Calculated properties

r2SCAN gives CaZnOSe (P63mc) a field gradient Vzz (Ca) of 5.12 ×10²¹ V/m², a field gradient's asymmetry (Ca) of 0.00, a quadrupole coupling size (Ca) of 5.05 MHz, a highest NQR line (Ca) of 1.08 MHz, a field gradient Vzz (Zn) of -6.42 ×10²¹ V/m² and a field gradient's asymmetry (Zn) of 0.00.

r²SCAN+rVV10 predicts that C4H10CaN2O10 (C2/c) has an elastic constant (C11) of 51.7 GPa, an elastic constant (C12) of 29.0 GPa, an elastic constant (C13) of 23.0 GPa, an elastic constant (C22) of 49.2 GPa, an elastic constant (C23) of 23.3 GPa and an elastic constant (C33) of 38.4 GPa.

r2SCAN gives Nb3Pd (Cmmm) a colour CIELAB (L*) of 84, a colour CIELAB (a*) of 2, a colour CIELAB (b*) of 6 and a colour CIELAB (C*) of 6.

r2SCAN predicts that Ca3Pt2Zn2P4 (P-3m1) has an absorption of a small sphere in water (400 to 700 nm) of 15 μm²/μm³ and an absorption of a small sphere in water (700 to 1350 nm) of 7.0 μm²/μm³.

r²SCAN + SOC predicts that C14H17N3 (P-1) has a valence spin splitting of 0.00 meV, a valence spin splitting coefficient α of 0.00 eV Å, a conduction spin splitting of 0.00 meV and a conduction spin splitting coefficient α of 0.00 eV Å.

r2SCAN gives AuPdCa (Imma) an interband ε2 (0.5 eV) of 36, an interband ε2 (0.75 eV) of 62, an interband ε2 (1 eV) of 37, an interband ε2 (1.25 eV) of 34, an interband ε2 (1.5 eV) of 27 and an interband ε2 (2 eV) of 15.

r²SCAN+U gives CrPbAsO6 (P312) a hole mass (in the ab plane) of 0.92 m_e and a hole mass (along c) of 0.50 m_e.

r2SCAN predicts that Sn5Co4 (P21/m) has a states at the Fermi level per eV per atom of its element (Co 3d) of 0.48, a states at the Fermi level per eV per atom of its element (Sn 5s) of 0.022 and a states at the Fermi level per eV per atom of its element (Sn 5p) of 0.13.

r2SCAN gives In2Pd8Ge (Immm) a field gradient Vzz (In) of -4.27 ×10²¹ V/m², a field gradient's asymmetry (In) of 0.08, a quadrupole coupling size (In) of 79.7 MHz, a highest NQR line (In) of 13.3 MHz, a field gradient Vzz (Ge) of 9.41 ×10²¹ V/m² and a field gradient's asymmetry (Ge) of 0.49.

HSE06 gives Rb3W2Cl9 (P63/mmc) a calculated least direct gap of 3.18 eV.

r2SCAN predicts that ZnAgF6 (P-31c) has an elastic constant (C11) of 60.2 GPa, an elastic constant (C12) of 23.6 GPa, an elastic constant (C13) of 36.1 GPa, an elastic constant (C33) of 94.0 GPa, an elastic constant (C44) of 40.1 GPa and an elastic constant (C15) of 1.2 GPa.

r2SCAN gives Zr4GeAs7 (Pm) a bulk modulus of 117 GPa.